β-NaS | GGA-PBEsol | direction-averaged hole mass mh (harmonic mean): 0.905 m0
Mg3Zn2O5 (space group R-3m, rhombohedral), -4.5% biaxial strain in the (0001) plane | r²SCAN | direction-averaged hole mass mh (harmonic mean): 1.169 m0
Sc2GeSb2Se7 (space group P-3m1, trigonal), +1.5% biaxial strain in the (0001) plane, other dimensions held | LDA (remark: doubtful) | direction-averaged hole mass mh (harmonic mean): 0.817 m0
MgZnSe2 (space group Cm) | LDA | direction-averaged hole mass mh (harmonic mean): 0.348 m0
Ba2InNbO6 (space group P4/mmm, tetragonal), +3% biaxial strain in the (001) plane | revPBE | direction-averaged hole mass mh (harmonic mean): 0.708 m0
GaScAlInN4 (space group Cm) | GGA-PBE | direction-averaged hole mass mh (harmonic mean): 0.622 m0
MgZnGe2O4 (space group Pm) | GGA-PBE | direction-averaged hole mass mh (harmonic mean): 1.587 m0
Mg2SnGeN4 (space group Pc), +2% biaxial strain in the (001) plane, other dimensions held | GGA-PBEsol | direction-averaged hole mass mh (harmonic mean): 0.469 m0 | strain-induced change in total energy: 9.637 meV atom⁻¹ | average in-plane stress (tensile positive): 5.993 GPa
SiO2 (space group P6222) | TPSS (remark: doubtful) | direction-averaged hole mass mh (harmonic mean): 2.792 m0
Mo2S3Se, atomically thin sheet | GGA-PBE (remark: doubtful) | direction-averaged hole mass mh (harmonic mean): 0.597 m0
In3GaTe4 (space group I422), +4.5% biaxial strain in the (001) plane, other dimensions held | GGA-PBEsol | direction-averaged hole mass mh (harmonic mean): 0.453 m0
BaSnZr2O6 (space group Pmm2) | AM05 (remark: doubtful) | direction-averaged hole mass mh (harmonic mean): 2.306 m0
PbCd2S3 (space group Cc, monoclinic), -3.6% uniaxial strain along [010] | GGA-PBEsol (remark: doubtful) | direction-averaged hole mass mh (harmonic mean): 1.152 m0
In2NCl (space group Pmn21, orthorhombic) | LDA (remark: doubtful) | direction-averaged hole mass mh (harmonic mean): 1.508 m0
InGa2P3 (space group R3, rhombohedral) | mBJ | direction-averaged hole mass mh (harmonic mean): 0.343 m0
B8 BaO | vdW-DF | direction-averaged hole mass mh (harmonic mean): 0.819 m0
NaMgAlS3 (space group C2/c, monoclinic) | r²SCAN (remark: doubtful) | direction-averaged hole mass mh (harmonic mean): 1.146 m0
BaSrZr2O6 (space group Amm2, orthorhombic) | LDA | direction-averaged hole mass mh (harmonic mean): 1.267 m0
Ge2STe (space group Cm, monoclinic), +2.4% uniaxial strain along [100] | GGA-PBE (remark: doubtful) | direction-averaged hole mass mh (harmonic mean): 0.343 m0
Sr3Ti2SnO9 (space group P4/mmm, tetragonal) | TPSS (remark: doubtful) | direction-averaged hole mass mh (harmonic mean): 1.167 m0
ZnCdGaAl3O8 (space group R3m, rhombohedral), +1.5% biaxial strain in the (0001) plane, other dimensions held | GGA-PBEsol | direction-averaged hole mass mh (harmonic mean): 1.600 m0 | strain-induced change in total energy: 6.023 meV atom⁻¹ | average in-plane stress (tensile positive): 6.113 GPa
GaIn3O6 (space group Cm, monoclinic), +2.4% biaxial strain in the (001) plane, other dimensions held | LDA (remark: doubtful) | direction-averaged hole mass mh (harmonic mean): 1.849 m0
GaB3N4 (space group C2/m, monoclinic) | r2SCAN+D3(BJ) | direction-averaged hole mass mh (harmonic mean): 0.793 m0
K2ScBO4 (space group F-43m, cubic) | MS2 (remark: doubtful) | direction-averaged hole mass mh (harmonic mean): 1.714 m0